Computed values

formula, system, theory, remark, "E_B of occupied level 1 (numbered from the HOMO, degenerate levels grouped) [eV]", "E_B of occupied level 2 (numbered from the HOMO, degenerate levels grouped) [eV]", "E_B of occupied level 3 (numbered from the HOMO, degenerate levels grouped) [eV]", "E_B of occupied level 4 (numbered from the HOMO, degenerate levels grouped) [eV]", "E_B of occupied level 5 (numbered from the HOMO, degenerate levels grouped) [eV]", "E_B of occupied level 6 (numbered from the HOMO, degenerate levels grouped) [eV]"
gaseous PtOCl, name: chlorooxoplatinum, G0W0@ωB97X-D3(BJ)//ωB97X-D3(BJ), not checked against measurements; a ground state's spin is unsure; spin-contaminated, 10.5, 10.5, 10.7, 11.4, 11.7, 11.9